Calculated properties

At the r2SCAN+rVV10 level, the reaction O-TaCl4* + H2 → O-TaHCl3* + HCl (co-reactant's ligand exchange; following O-H* + TaCl5 → O-TaCl4* + HCl; the grafted Ta is bonded to one O and one OH of the surface) on hydroxylated α-cristobalite SiO₂(101) (single silanols, 4.9 OH/nm²) (calculated in a cell of 1.63 square nanometers) (remark: this method missed its lab check on barriers) shows an E_act (adsorbed reactants → TS) of 1.36 eV, a TS energy relative to isolated reactants of 1.27 eV, a reverse activation energy relative to the adsorbed products of 0.10 eV and an effective activation barrier E_eff (maximum height of any state above any preceding state, desorption included) of 1.56 eV.

At the r2SCAN+rVV10 level, a single Sb adatom on Cl-terminated Si(111) (one Cl per surface Si atom) shows a nearest-neighbor Cl distance at the saddle point of the minimum-barrier hop of 3.79 Å, a vertical distance above the clean surface's outermost atom at the saddle of the minimum-barrier hop of 3.26 Å, a Bader charge at the transition state of the lowest-barrier hop of 0.04 e and a Hirshfeld spin moment (absolute value) of the diffusing adatom at the top of the lowest hopping barrier of 2.88 μB.